Ba2SrTi3O9 in Pm, ε_biax = +1.2% in the (001) plane
functional: B3LYP
theoretical energy band gap: 3.65 eV

HfSn2SiO8 in Pmmm, ε_biax = -1% in the (001) plane
functional: HSE06@PBE
theoretical energy band gap: 3.71 eV